When the reaction Ir(C2H4)2(Cp)* → Ir(cyclo[CCHCHCHCH])(C2H4)2* + H* on Ir(111) precovered with 1.9 (Cp) per nm² (slab cell with a surface area of 1.61 nm²) is calculated with rev-vdW-DF2 (remark: the layer has a lower arrangement that the search missed; the barrier may be too high, as the path starts above the reactants' lowest state), the C-H bond length in the transition state (breaking bond) is 1.44 Å, the absolute value of the transition-state imaginary frequency, frozen slab is 600 cm-1, the net Bader charge on the adsorbate in the activated complex is -0.03 e and the ΔZPE‡ (forward) is -0.16 eV. We ran rev-vdW-DF2 on the reaction CH3CH* → CH3C* + H* on Rh(100) and found that its C-H bond length in the transition state (breaking bond) is 1.43 Å, its absolute value of the transition-state imaginary frequency, frozen slab is 434 cm-1, its net Bader charge on the adsorbate in the activated complex is -0.28 e and its ΔZPE‡ (forward) is -0.08 eV.